Calculated properties

Formula, Case, Theory, Remark, Result
"clean Si(001)-2×1, with its top layer of As", "neutral Pb atom on Si's site, 2.36 nm² cell", RPBE//r2SCAN+rVV10, r2SCAN+rVV10 missed its lab check, "ΔE_seg (L9 → L2), <0 favourable -0.68 eV; layer-9-to-layer-3 segregation energy, inter-row position, negative values favour segregation -0.49 eV; ΔE_seg (L9 → L4, trough site between dimer rows), <0 favourable -0.35 eV; E_seg(9→4), site below a dimer row, negative = favourable 0.24 eV; segregation energy to the 6th atomic layer from the 9th (negative = energetically favored) -0.02 eV"
"clean Si(001)-2×1, calculated in a cell of four dimers", "neutral N atom on Si's site, 1.18 nm² cell", HSE06-D3(BJ)//r2SCAN+rVV10, r2SCAN+rVV10 missed its lab check; includes a rearrangement of the surface; the dopant has lost some of that site's bonds, "ΔE_seg (L9 → L2), <0 favourable -1.07 eV"
clean Si(001)-(2×1) with its surface layer replaced by As, "neutral Sb atom on Si's site, 2.36 nm² cell", RPBE//r2SCAN+rVV10, r2SCAN+rVV10 missed its lab check, "ΔE_seg (L9 → L2), <0 favourable -0.31 eV; layer-9-to-layer-3 segregation energy, inter-row position, negative values favour segregation -0.10 eV; ΔE_seg (L9 → L4, trough site between dimer rows), <0 favourable -0.10 eV; E_seg(9→4), site below a dimer row, negative = favourable 0.16 eV; segregation energy to the 6th atomic layer from the 9th (negative = energetically favored) 0.00 eV"
"bare Si(001)-(2×1) surface, biaxial strain +1.5%", "neutral In atom on Si's site, 2.44 nm² cell", r2SCAN+rVV10, this method missed its lab check; a bare dimer is flat rather than buckled in some state; includes a rearrangement of the surface; may include the trapping of the dopant's carrier; on this stretched face a flat dimer may be lower, "ΔE_seg (L9 → L2), <0 favourable -0.99 eV; segregation energy to the 3rd atomic layer from the 9th, under a dimer row (negative = energetically favored) -1.02 eV; E_seg(9→4), site below a dimer row, negative = favourable -1.03 eV"
clean Si(001)-(2×1) with its surface layer replaced by Sb, "neutral Pb atom on Si's site, 2.36 nm² cell", HSE06-D3(BJ)//r2SCAN+rVV10, r2SCAN+rVV10 missed its lab check, "ΔE_seg (L9 → L2), <0 favourable -0.44 eV; layer-9-to-layer-3 segregation energy, inter-row position, negative values favour segregation -0.36 eV; ΔE_seg (L9 → L4, trough site between dimer rows), <0 favourable -0.26 eV; E_seg(9→4), site below a dimer row, negative = favourable 0.15 eV; segregation energy to the 6th atomic layer from the 9th (negative = energetically favored) -0.02 eV"
clean diamond(001)-2×1, "neutral Ge atom on C's site, 1.01 nm² cell", RPBE//r2SCAN+rVV10, r2SCAN+rVV10 missed its lab check; its electronic state is in doubt, "ΔE_seg (L9 → L2), <0 favourable -3.22 eV; layer-9-to-layer-3 segregation energy, inter-row position, negative values favour segregation -2.47 eV; ΔE_seg (L9 → L4, trough site between dimer rows), <0 favourable -1.84 eV; E_seg(9→4), site below a dimer row, negative = favourable 1.53 eV; segregation energy to the 6th atomic layer from the 9th (negative = energetically favored) -0.09 eV"